DFT results

Formula & System & Theory & Mean Ti–F bond distance [Å] & Average Ti–O(hydroxide) bond length [Å] & Number of solute–outer water hydrogen bonds with the solute as donor & Number of hydrogen bonds accepted from outer-sphere water molecules \\
\hline
[TiF(OH)$_{4}$]2− in water & trigonal bipyramidal, doublet & B3LYP-D4/C-PCM with 12 explicit outer waters & 2.054 & 1.989 & 2 & 9 \\